Calculations on a vacancy–Na defect pair (Vac<sub>Cu</sub>–Na<sub>Cu</sub>) in cuprite Cu<sub>2</sub>O (charge -1, atom: Cu with 2 O at 1.83 to 1.86 Å, 2.9 Å from the defect) with PBEsol ΔSCF on r²SCAN geometries (remark: such values missed their lab check, which had only other elements) yield a Cu 2p core-level binding energy shift from the defect-free crystal of -0.53 eV.